Simulation summary

Task: estimate the ωB97M-V//ωB97X-D3(BJ) result for the gas-phase abstraction Nb(CH3)3Cl2 + Cl → Nb(CH2)(CH3)2Cl2 + HCl (remark: this method missed its lab check on transition metals' reaction enthalpies; a species has a lower, rearranged form).
Answer: reaction enthalpy at 298 K -26.0 kJ/mol, Gibbs energy of reaction at 100 °C and 1 bar -39.4 kJ/mol, Gibbs energy of reaction at 200 °C and 1 bar -43.4 kJ/mol, Gibbs energy of reaction at 300 °C and 1 bar -47.5 kJ/mol and Gibbs energy of reaction at 400 °C and 1 bar -51.6 kJ/mol

Q: What does ωB97X-D3(BJ) give for gaseous MoO(OH)3Cl?
A: The dipole moment is 3.07 D.

Task: estimate the DD-RSH-CAM result for Gd incorporated on the Al sublattice (Gd_Al) in gallium aluminum arsenide Ga7AlAs8 (#216) (an ordered alloy).
Answer: only stable charge 0.00 e

Q: What does rev-vdW-DF2 give for ScCp adsorbed on Al/Sc-terminated Al3Sc(111) precovered with 6.9 Sc per nm² (1.16 nm² cell) (remark: this method missed its lab check on clean surfaces)?
A: The formation energy (against Sc(s), CH4(g) and H2(g)) is 2.81 eV and the change in adsorption energy from the clean surface (positive if weaker) is -0.76 eV.

Q: What does r2SCAN+rVV10 give for the etch step (*N)3Si(NH2) + HCl(g) → (*N)3SiCl + NH3(g) (HCl replacing NH2) on amorphous Si3N4 surface terminated with 4.3 NH2 and 4.3 NH per nm² (at the Si that starts bonded to N at 1.73, N at 1.73, N at 1.79 and N at 1.79 Å, whose 1.73 Å bond breaks, 1.16 nm² cell) (remark: a proton is already shared or passed in the adsorbed state; one patch of a glass that a learned potential made; one site of one small amorphous model; the saddle covers only a later part of the step; the surface is metastable, as it has a lower form)?
A: The zero-point correction to the activation barrier (from the adsorbed state) is 0.00 eV.

Q: What does RPBE on rescaled r2SCAN geometries give for B trapped at a vacancy of Ti in Ti2N (P42/mnm) (B next to 1 N, including the vacancy's formation, B taken from α-rhombohedral B, removed Ti referred to the pure element) (remark: not checked against measurements)?
A: The solution energy (without zero-point energy) is 3.86 eV.

Task: estimate the rev-vdW-DF2 result for RuCl4 on Al/Ru-terminated RuAl(110) (remark: this method missed its lab check on binding energies).
Answer: harmonic free energy of adsorption at 10 Pa (200 °C) -4.44 eV, harmonic free energy of adsorption at 10 Pa (300 °C) -4.15 eV and harmonic free energy of adsorption at 10 Pa (400 °C) -3.86 eV

Q: What does DFT (r2SCAN) give for an O atom (bonded to 3 In and 1 Ga; 2.96 Å from the defect) at an O vacancy (charge 0; the missing O was bonded to 2 In and 1 Ga; nearest metals In at 1.7 Å, Ga at 1.9 Å, In at 2.4 Å, In at 3.4 Å and In at 3.4 Å) in amorphous In-Ga oxide (In:Ga = 2:1) (remark: such values missed their lab check; a learned potential made the glass; it may ionize in a larger cell)?
A: The quadrupole coupling C_Q of ¹⁷O is 2.33 MHz and the field-gradient asymmetry η is 0.33.

Q: What does r2SCAN+rVV10 give for the reaction Nb-O + H2 → Nb-H + H-O of one molecule with one Nb-O bond in glassy Nb2O5 (at the bond with the lowest transition state found) (remark: barely checked against measurements; a learned potential made the glass; probably about 0.2 eV too low, to judge by coupled cluster on molecules; the search is unsure in glasses with a metal; reducing the cations instead may be far more favourable; the attacked bond doesn't fully break)?
A: The activation barrier (from the molecule's lowest state beside the bond) is 0.67 eV.

Task: estimate the harmonic transition-state theory on rev-vdW-DF2 result for the splitting of an adsorbed H2 molecule into 2 H adatoms on I-precovered Ir(111), I coverage 5.8 nm⁻² (1.03 nm² cell) (remark: this method missed its lab check on clean surfaces' barriers; an adsorbed state may be short-lived; only a state on top of the layer, and a chemisorbed one may have been missed; no saddle, as the path falls straight to the products).
Answer: log10 of the forward rate constant in s⁻¹ (200 °C) 11.2, log10 of the forward rate constant in s⁻¹ (300 °C) 11.1 and log10 of the forward rate constant in s⁻¹ (400 °C) 11.0

Q: What does r2SCAN on r2SCAN+rVV10 geometries give for a C atom (in C2H5; bonded to 2 H and C, and to Zn of the surface) of reacted AlEt3 (split into C4H10Al (on O) and C2H5 (on Zn)) on hydroxylated wurtzite ZnO(0001), with 5.6 bridging OH per nm² (coverage 0.92 per nm²) (remark: the slab has an unscreened polarization field; other products may be lower)?
A: The Bader charge of C (ground state) is -0.29 e, the Bader charge of C (with the core hole, counting its charge) is -1.11 e and the adsorbate's gain of Bader electrons with the core hole (which overstates the charge transfer) is 0.36.

Q: What does LAK with a full core hole on r2SCAN geometries give for an O atom (neighbours Ga at 1.86 Å (which has 4 O), Ga at 1.90 Å (5 O), In at 2.14 Å (6 O)) in amorphous indium gallium zinc oxide with an atomic ratio of In:Ga:Zn = 2:2:1 (defect-free, quenched sample 6, 1 eV broadening, energy scale calibrated to ZnO's measured peak) (remark: such values missed their lab check; a learned potential made the glass)?
A: The onset of the O K-edge absorption (where the cross-section reaches 0.25 Mb) is 532.26 eV, the centroid of the O K-edge absorption (over 528 to 548 eV) is 538.78 eV, the peak energy of the O K-edge absorption (1st of 3 peaks) is 534.1 eV, the peak energy of the O K-edge absorption (2nd of 3 peaks) is 537.5 eV and the peak energy of the O K-edge absorption (3rd of 3 peaks) is 545.4 eV.

Q: What does r2SCAN+rVV10//rev-vdW-DF2 give for Zr(cyclo[C(CH2)CHCHCHCH])(CH3O)(MeCp)(CH3) adsorbed on Al-terminated D023-ZrAl3(110) (remark: the same calculation in rev-vdW-DF2 missed its lab check)?
A: The formation energy (against Zr(s), CH4(g), H2O(g) and H2(g)) is 11.56 eV.

Q: What does rev-vdW-DF2//r2SCAN+rVV10 give for the reaction S(g) → S(surface) on initially bare Mo(211), after adsorbing 12.4 S per nm² (0.97 nm² cell) (remark: r2SCAN+rVV10 missed its lab check; a rebuilt layer, which a real surface needn't reach; r2SCAN+rVV10's magnetism here may be an artefact)?
A: The mean reaction energy (from zero up to this coverage) is -5.29 eV.

Q: What does DFT (r2SCAN) give for Re on Hf's site in amorphous Hf41Si11N48 (mean over sites) (remark: not checked against measurements; a learned potential made the glass; the electronic state varies in some hops; some hops don't start from their lowest state; some hops end in hardly any well; sites were chosen for an easy hop of the host's atom)?
A: The barrier to hop into a neighbouring Hf vacancy is 1.61 eV and the activation energy of the vacancy hop relative to Hf's own (barrier difference less binding) is 0.29 eV.

Task: estimate the optB88-vdW//rev-vdW-DF2 result for the SiICH3* → SiCH3* + I* elementary reaction on Si-terminated ZrSi2 ((021) facet, axes c < a < b) (remark: the same calculation in rev-vdW-DF2 missed its lab check).
Answer: activation barrier from the adsorbed reactant 0.13 eV